First-principles data

When a defect pair of Hf-site Nb and an O vacancy (NbHf–VO) in baddeleyite-type HfO2 (on the O site with 4 Hf neighbours at a mean 2.20 Å, net spin 0 μB at charge +1 and 1 μB at charge 0) is calculated with HSE06 hybrid DFT (remark: such values missed their lab check), the emission width at 0 K (electron capture at charge +1) is 0.49 eV.

When the reaction MoH2(EtCp)2* + O* → MoH2(EtCp)* + cyclo[C(CH2CH3)(O)CHCHCHCH]* on Mo(110) is calculated with harmonic transition-state theory on optB88-vdW//rev-vdW-DF2 (remark: the same calculation in rev-vdW-DF2 missed its lab check on barriers; the saddle is only one stage's, and another may be higher; the barrier may be too low, as DFT didn't follow the whole path; DFT didn't follow the whole path), the log10 of the forward rate constant in s⁻¹ (200 °C, per site at unit coverages) is -8.7, the log10 of the forward rate constant in s⁻¹ (300 °C, per site at unit coverages) is -5.0, the log10 of the forward rate constant in s⁻¹ (400 °C, per site at unit coverages) is -2.4 and the log10 of the backward rate constant in s⁻¹ (300 °C, per site at unit coverages) is 5.4.

We ran one-shot HSE06 on r²SCAN+rVV10 orbitals and geometries on a slab model of the orthorhombic Pca21 ZrO2 (001) surface (free-standing, 6 cation layers) (polar axis c, 1×2 cell, with 3 × (OH⁻ added on the positive face and H⁺ added on the negative face) per 53 Å² cell) (remark: not checked against measurements; sensitive to the arrangement of H; the k-mesh can miss a band edge) and found that its electron affinity (from the bulk band edge, polarization's positive face) is 2.38 eV and its electron affinity (from the bulk band edge, polarization's negative face) is 1.87 eV.

We ran r²SCAN on r²SCAN+rVV10 geometries on a C atom (in C12H15HfS; bonded to 3 C and Hf; one of 2 alike) of the adsorbed product of the step O-Hf(MeCp)2(OMe)* + H2S → O-Hf(MeCp)2(SH)* + MeOH (earlier: Hf(MeCp)2Me(OMe) binds at O-H and loses Me as CH4) on α-cristobalite SiO2(101) with 4.9 single silanols per nm² (coverage 0.61 per nm²) (remark: the product may have lower forms) and found that its Bader charge of C (ground state) is -0.21 e, its Bader charge of C (with the core hole, counting its charge) is -1.25 e, its adsorbate's gain of Bader electrons with the core hole (which overstates the charge transfer) is 0.09 and its range of the initial-state C 1s shifts over the like atoms (highest less lowest) is 0.22 eV.

We ran HSE06 hybrid DFT on F substitutional at the Se site of freestanding single-layer 1T-HfSe2 (remark: a shallow level, mostly set by the cell's size; depends on the cell's size; such values missed their lab check) and found that its transition level above valence band (+1/0) is 1.16 eV, its transition level below conduction band (+1/0) is 0.20 eV and its transition level relative to the vacuum level (+1/0) is -4.98 eV.

We ran B2GP-PLYP-D3(BJ)//ωB97X-D3(BJ) on the ionizing collision of an electron with a free IBr molecule yielding I + Br⁺ + 2e (remark: not checked against measurements) and found that its thermochemical threshold energy at 0 K is 13.32 eV.

We ran PBEsol on HSE06 geometries on a C vacancy (VC) in 4H-SiC (4H polytype, charge +1, spin 1/2, on the quasi-cubic site of C, about Cs symmetry, nucleus: C with 4 Si at 1.86 to 1.89 Å, 4.87 Å from the atom with the most spin, mean of 4 alike) and found that its isotropic ¹³C hyperfine coupling a is 16.6 MHz, its axial ¹³C hyperfine coupling b (A∥ = a + 2b) is 2.49 MHz and its net spin on the atom (in its Voronoi cell) is 0.027 electrons.

When an extra Ca atom in OSG (SiCOH) with a methyl group on every Si (charge +2, mean over cells) is calculated with HSE06 on r²SCAN geometries (remark: not checked against measurements; the glass is a bond-switching model; a saddle is unconfirmed), the barrier to migrate 10 Å from its lowest site is 1.79 eV.